First-principles data

Within PBEsol+D3, AgK<sub>5</sub>O<sub>2</sub>Se (P4/mmm) (-1% strain applied along the [001] axis) (remark: doubtful) is found to have a directionally averaged hole effective mass (harmonic mean) of 2.094 m₀.